First-principles data

orthorhombic Cs₂YbBr₃Cl in Immm, No. 71 | HSE | mean electron effective mass: 0.37 m_e
orthorhombic Nb₂SbO₇F in Cmmm, No. 65 | r²SCAN | mean electron effective mass: 0.35 m_e
Rb2CdSbH in P21/m | HISS+SOC | mean electron effective mass: 0.34 m_e
monoclinic In₃AlGa₂P₆ in Cm, No. 8 | r²SCAN (remark: doubtful) | mean electron effective mass: 0.14 m_e
Ga2Al2Te3Se3 in P1 | HSE | mean electron effective mass: 0.25 m_e
In3GaTeSe3 in Pm | r2SCAN+D3(BJ) | mean electron effective mass: 0.12 m_e
triclinic SrAgAuSiTe₃Se in P1, No. 1 | GGA-PBEsol (remark: doubtful: two programs disagree under PBEsol) | mean electron effective mass: 0.92 m_e
monoclinic MgZnSi₂Sb₂As₂ in C2, No. 5 | r2SCAN+SOC (remark: doubtful) | mean electron effective mass: 0.17 m_e
Sr2BiSbO2S3 in Cm | r²SCAN | mean electron effective mass: 0.40 m_e
TlAsS2 in P-1 | r2SCAN+rVV10 | mean electron effective mass: 0.33 m_e
tetragonal Cs₂IBr₃F₂ in I4mm, No. 107 | GGA-PBEsol | mean electron effective mass: 0.40 m_e
monoclinic SrCaU₂O₈ in P2/m, No. 10 | GGA-PBEsol (remark: doubtful) | mean electron effective mass: 3.90 m_e
rhombohedral ThOHCl in R3̄m, No. 166, isolated sheet, 1 ML | r²SCAN | mean electron effective mass: 3.15 m_e
rhombohedral Na₂ZrCl₆ in R3̄, No. 148, isolated sheet, 2 ML | r2SCAN+D3(BJ) (remark: doubtful: the result may have an error that comes from the set-up or the analysis) | mean electron effective mass: 2.78 m_e
InSb5Se4Te5 in Cm | LDA (remark: doubtful: the gap is so narrow that the bands may be inverted) | mean electron effective mass: 0.15 m_e
rhombohedral AcFBrI in R3m, No. 160, isolated sheet, 3 ML | HSEsol | mean electron effective mass: 0.51 m_e